HCOOH* → HCOO* + H* on Ru(0001) with 1.3 chd per nm² (1.59 nm² cell, chd: 1,3-cyclohexadiene) was studied in rev-vdW-DF2 (remark: this method missed its lab check on clean surfaces' barriers; the search may have missed a lower arrangement of the layer), where its activation energy from the adsorbed reactant equals 0.16 eV and its reverse activation barrier from the separately adsorbed products equals 1.36 eV. Within r²SCAN+rVV10//rev-vdW-DF2, Rh(Me-amd)(CO)2(ads) → Rh(CH3NC(CH3)NCH2)(CO)2(ads) + H(ads) on the Rh(111) surface precovered with 6.4 CH3 per nm² (1.57 nm² cell, Me-amd: N,N'-dimethylacetamidinate) (remark: the same calculation in rev-vdW-DF2 missed its lab check on clean surfaces' barriers; the slab's lower magnetic state isn't used) is found to have an activation energy from the adsorbed reactant of 0.97 eV and a ΔETS relative to the clean surface (gas-phase reference for both) of 1.40 eV. Within r²SCAN+rVV10//rev-vdW-DF2, the reaction IrCp(CO)* → Ir(CO)* + (Cp)* on Ir(100) (remark: the same calculation in rev-vdW-DF2 missed its lab check; an adsorbate's ring lies on the surface, and has nearly left its metal) is found to have an activation energy from the adsorbed reactant of 0.98 eV.